First-principles data

r2SCAN+D3(BJ) predicts that the As$_{O}$ defect (site 4 of 4) in Na$_{2}$MgH$_{4}$S$_{2}$O$_{8}$ [P$\bar{1}$] (1 in every 16 substituted) has an a of 5.169 Å, a lattice constant b of 5.862 Å, a lattice parameter c of 7.893 Å, an average distance from the dopant site to its 3 nearest neighbors of 2.224 Å and a change in cell volume per atom of 7.627 %.
DFT (LDA) gives the (0 1 0) surface plane of WAs$_{2}$ [C2/m] (4.9 Å thick film) a mean density of states in a window of roughly ±0.2 eV centred on E$_{F}$ of 0.491 states/eV per atom.
DFT-PBEsol predicts that the (1 1 0) surface plane of BaSn$_{2}$Te$_{3}$ [Pmc2$_{1}$] (8.2 Å thick film) has a surface energy σ of 0.36 J/m².
BEEF-vdW predicts that the F$_{i}^{0}$ defect in Mg$_{6}$CdZnO$_{8}$ [C2/m] (32-atom host supercell) has a calculated largest gap near E$_{F}$ of 1.446 eV and a calculated highest occupied to lowest unoccupied eigenvalue gap of 1.446 eV.